Relaxed structures from a DFT study of the etch step SOCl2(g) → Cl (on 2 Zr) + SOCl (on 1 O and 2 Zr), with the surface's Zr-O parted (SOCl2 breaking its S-Cl bond) on bare monoclinic ZrO2(001)

They can include metastable forms and reference structures, such as a clean host or a free molecule. Learned potentials proposed many of the starting structures, and made any amorphous part.

A slab (Cl2O65SZr32), relaxed in r2SCAN+rVV10 with the first 24 atoms held:
100
Lattice="10.2553 0 0 0 10.4642 0 0 0 27.5" pbc="T T F"
O 4.068 3.734 6
O 9.196 3.734 6
O 4.068 8.966 6
O 9.196 8.966 6
O 1.314 1.067 6.239
O 6.441 1.067 6.239
O 1.314 6.299 6.239
O 6.441 6.299 6.239
Zr 2.827 5.001 6.896
Zr 7.954 5.001 6.896
Zr 2.827 10.233 6.896
Zr 7.954 10.233 6.896
Zr 0.121 2.426 7.085
Zr 5.249 2.426 7.085
Zr 0.121 7.658 7.085
Zr 5.249 7.658 7.085
O 1.55 3.726 7.686
O 6.678 3.726 7.686
O 1.55 8.959 7.686
O 6.678 8.959 7.686
O 3.697 1.302 7.989
O 8.825 1.302 7.989
O 3.697 6.534 7.989
O 8.825 6.534 7.989
O 3.953 3.988 8.612
O 9.08 3.994 8.613
O 3.955 9.224 8.602
O 9.084 9.221 8.609
O 0.929 1.583 8.974
O 6.054 1.588 8.973
O 0.928 6.815 8.971
O 6.057 6.816 8.971
Zr 2.489 2.842 9.508
Zr 7.618 2.841 9.502
Zr 2.494 8.068 9.496
Zr 7.624 8.067 9.502
Zr 4.807 0.236 9.807
Zr 9.938 0.233 9.813
Zr 4.818 5.46 9.811
Zr 9.932 5.474 9.816
O 1.23 4.192 10.338
O 6.362 4.179 10.344
O 1.226 9.405 10.341
O 6.374 9.433 10.319
O 3.263 1.324 10.736
O 8.397 1.332 10.735
O 3.27 6.553 10.73
O 8.394 6.562 10.734
O 3.609 3.885 11.246
O 8.74 3.902 11.245
O 3.623 9.124 11.211
O 8.759 9.134 11.244
O 5.649 6.261 11.644
O 0.519 1.041 11.655
O 5.639 1.033 11.661
O 0.525 6.289 11.659
Zr 2.081 5.002 12.159
Zr 7.207 4.999 12.177
Zr 2.089 10.222 12.156
Zr 7.205 10.221 12.152
Zr 4.379 2.377 12.5
Zr 9.515 2.397 12.472
Zr 4.393 7.627 12.46
Zr 9.554 7.655 12.504
O 0.808 3.672 13.003
O 5.93 3.661 13.021
O 5.991 8.839 12.958
O 0.86 8.898 13.057
O 2.913 1.214 13.382
O 8.022 1.26 13.37
O 2.901 6.505 13.367
O 8.079 6.49 13.369
O 3.263 9.131 13.908
O 3.18 3.924 13.96
O 8.299 3.948 13.983
O 8.329 9.171 13.965
O 0.156 1.549 14.307
O 5.278 1.532 14.35
O 5.326 6.74 14.285
O 0.21 6.807 14.364
Zr 1.592 2.849 14.887
Zr 6.739 2.814 14.89
Zr 1.761 8.007 14.911
Zr 6.778 8.029 14.862
Zr 4.014 0.186 15.12
Zr 9.108 0.279 15.061
Zr 4.093 5.413 15.06
Zr 9.179 5.491 15.083
O 5.633 9.431 15.667
O 0.404 4.185 15.752
O 5.574 4.166 15.769
O 0.387 9.463 15.769
O 2.733 1.546 15.971
O 7.913 1.526 15.997
O 2.795 6.592 15.96
O 7.926 6.733 15.986
O 2.756 9.34 16.574
S 1.683 10.067 17.385
Cl 0.856 8.53 18.493
Cl 2.997 0.277 18.936

A slab (Cl2O65SZr32), relaxed in r2SCAN+rVV10 with the first 24 atoms held:
100
Lattice="10.2553 0 0 0 10.4642 0 0 0 27.5" pbc="T T F"
O 4.068 3.734 6
O 9.196 3.734 6
O 4.068 8.966 6
O 9.196 8.966 6
O 1.314 1.067 6.239
O 6.441 1.067 6.239
O 1.314 6.299 6.239
O 6.441 6.299 6.239
Zr 2.827 5.001 6.896
Zr 7.954 5.001 6.896
Zr 2.827 10.233 6.896
Zr 7.954 10.233 6.896
Zr 0.121 2.426 7.085
Zr 5.249 2.426 7.085
Zr 0.121 7.658 7.085
Zr 5.249 7.658 7.085
O 1.55 3.726 7.686
O 6.678 3.726 7.686
O 1.55 8.959 7.686
O 6.678 8.959 7.686
O 3.697 1.302 7.989
O 8.825 1.302 7.989
O 3.697 6.534 7.989
O 8.825 6.534 7.989
O 3.953 3.991 8.606
O 9.082 3.99 8.611
O 3.952 9.22 8.612
O 9.08 9.225 8.614
O 0.93 1.582 8.967
O 6.06 1.582 8.966
O 0.931 6.813 8.971
O 6.055 6.819 8.972
Zr 2.491 2.838 9.499
Zr 7.621 2.839 9.504
Zr 2.488 8.073 9.508
Zr 7.616 8.074 9.505
Zr 4.816 0.233 9.806
Zr 9.935 0.24 9.812
Zr 4.809 5.468 9.809
Zr 9.936 5.468 9.814
O 1.223 4.174 10.345
O 6.367 4.196 10.329
O 1.228 9.42 10.339
O 6.36 9.415 10.344
O 3.271 1.324 10.728
O 8.402 1.334 10.731
O 3.262 6.554 10.739
O 8.397 6.566 10.734
O 3.618 3.892 11.221
O 8.75 3.904 11.244
O 3.612 9.119 11.245
O 8.736 9.138 11.249
O 5.657 1.045 11.632
O 0.536 1.063 11.648
O 0.523 6.283 11.652
O 5.642 6.273 11.655
Zr 2.092 5 12.156
Zr 7.202 4.994 12.165
Zr 2.084 10.235 12.165
Zr 7.202 10.233 12.176
Zr 4.391 2.391 12.465
Zr 9.551 2.415 12.484
Zr 4.386 7.617 12.495
Zr 9.519 7.633 12.477
O 5.966 3.627 12.981
O 0.834 3.682 13.044
O 0.804 8.916 13.013
O 5.937 8.89 13.02
O 2.944 1.237 13.368
O 8.086 1.257 13.363
O 2.91 6.473 13.384
O 8.03 6.499 13.371
O 3.196 3.947 13.923
O 8.311 3.95 13.959
O 3.185 9.154 13.961
O 8.306 9.178 13.991
O 5.363 1.476 14.265
O 0.232 1.562 14.343
O 5.306 6.734 14.339
O 0.17 6.778 14.309
Zr 6.791 2.784 14.854
Zr 1.642 2.905 14.935
Zr 6.756 8.03 14.893
Zr 1.606 8.079 14.893
Zr 4.098 0.189 15.045
Zr 9.2 0.253 15.074
Zr 3.978 5.472 15.12
Zr 9.142 5.493 15.075
O 5.582 4.11 15.711
O 0.348 4.19 15.724
O 0.434 9.439 15.761
O 5.569 9.399 15.751
O 2.896 1.477 15.999
O 7.941 1.492 15.981
O 7.91 6.748 16.001
O 2.798 6.837 15.968
O 2.974 4.028 16.681
S 3.854 3.105 17.478
Cl 4.779 4.489 18.747
Cl 2.556 2.337 18.881

A slab (Cl2O65SZr32), relaxed in r2SCAN+rVV10 with the first 24 atoms held:
100
Lattice="10.2553 0 0 0 10.4642 0 0 0 27.5" pbc="T T F"
O 4.068 3.734 6
O 9.196 3.734 6
O 4.068 8.966 6
O 9.196 8.966 6
O 1.314 1.067 6.239
O 6.441 1.067 6.239
O 1.314 6.299 6.239
O 6.441 6.299 6.239
Zr 2.827 5.001 6.896
Zr 7.954 5.001 6.896
Zr 2.827 10.233 6.896
Zr 7.954 10.233 6.896
Zr 0.121 2.426 7.085
Zr 5.249 2.426 7.085
Zr 0.121 7.658 7.085
Zr 5.249 7.658 7.085
O 1.55 3.726 7.686
O 6.678 3.726 7.686
O 1.55 8.959 7.686
O 6.678 8.959 7.686
O 3.697 1.302 7.989
O 8.825 1.302 7.989
O 3.697 6.534 7.989
O 8.825 6.534 7.989
O 3.953 3.992 8.611
O 9.081 3.989 8.611
O 3.956 9.222 8.608
O 9.078 9.224 8.615
O 0.926 1.588 8.974
O 6.058 1.583 8.972
O 0.93 6.816 8.97
O 6.056 6.818 8.97
Zr 2.489 2.842 9.502
Zr 7.617 2.842 9.506
Zr 2.494 8.071 9.501
Zr 7.615 8.073 9.505
Zr 4.811 0.234 9.811
Zr 9.935 0.239 9.814
Zr 4.807 5.472 9.811
Zr 9.941 5.465 9.807
O 1.234 4.186 10.339
O 6.359 4.191 10.334
O 1.239 9.428 10.325
O 6.355 9.414 10.345
O 3.27 1.333 10.734
O 8.391 1.328 10.74
O 3.27 6.564 10.733
O 8.398 6.559 10.728
O 3.612 3.902 11.243
O 8.741 3.891 11.244
O 3.626 9.134 11.237
O 8.74 9.131 11.249
O 0.522 6.269 11.645
O 5.657 6.289 11.647
O 0.514 1.037 11.66
O 5.649 1.047 11.651
Zr 2.077 4.997 12.171
Zr 7.212 5.005 12.159
Zr 2.078 10.222 12.158
Zr 7.209 10.234 12.174
Zr 4.383 2.395 12.473
Zr 9.513 2.385 12.495
Zr 4.415 7.644 12.485
Zr 9.523 7.621 12.474
O 0.817 3.652 13.011
O 5.936 3.671 13.001
O 0.848 8.854 12.975
O 5.979 8.89 13.039
O 8.048 1.232 13.391
O 2.905 1.253 13.369
O 2.941 6.487 13.366
O 8.06 6.476 13.36
O 3.179 3.943 13.981
O 8.31 3.929 13.965
O 3.203 9.167 13.951
O 8.34 9.159 14.007
O 0.17 1.529 14.34
O 5.303 1.533 14.302
O 0.197 6.753 14.303
O 5.338 6.782 14.329
Zr 1.619 2.823 14.898
Zr 6.73 2.85 14.867
Zr 1.665 8.027 14.86
Zr 6.771 8.076 14.948
Zr 9.175 0.21 15.131
Zr 4.009 0.258 15.068
Zr 4.057 5.48 15.075
Zr 9.18 5.455 15.069
O 0.436 4.178 15.747
O 5.549 4.176 15.749
O 0.537 9.437 15.676
O 5.506 9.438 15.741
O 2.805 1.535 15.993
O 7.894 1.567 15.991
O 2.82 6.729 15.983
O 7.9 6.656 15.969
Cl 8.203 9.36 17.338
S 6.732 0.529 17.948
O 7.427 1.372 18.872
Cl 5.541 9.727 19.123
